First-principles data

DFT-r2SCAN gives the (210) surface of CoAs (Pnma) a specific surface energy of 1.05 J/m^2.